Mn3Co2Pt5 (P2/m); SevenNet-l3i5 (machine-learned potential); bulk modulus B<sub>0</sub>: 171 GPa
trigonal S<sub>5</sub>SeSn<sub>3</sub> (P3m1); PBE+D3(BJ); bulk modulus B<sub>0</sub>: 35 GPa
monoclinic CrMoP<sub>4</sub>Ta<sub>2</sub> (Pm); PET-OMat-S (machine-learned potential); bulk modulus B<sub>0</sub>: 141 GPa
wurtzite GaN (P63mc); GGA-PBEsol; bulk modulus B<sub>0</sub>: 185 GPa; vs observed: bulk modulus 195 GPa (wurtzite)
hexagonal CaLiP (P-62m); GGA-PBEsol; bulk modulus B<sub>0</sub>: 53 GPa
SnSi4C5 (R3m); PET-OMAD-S (machine-learned potential); bulk modulus B<sub>0</sub>: 191 GPa
cubic AlCo<sub>4</sub>Mo (F-43m); PET-OMat-S (machine-learned potential); bulk modulus B<sub>0</sub>: 207 GPa
orthorhombic O<sub>8</sub>Ta<sub>3</sub>W (Cmmm); MACE-MPA-0 (machine-learned potential) (remark: doubtful: it relaxed to a cell whose proportions differ from the given one's by over 8%); bulk modulus B<sub>0</sub>: 214 GPa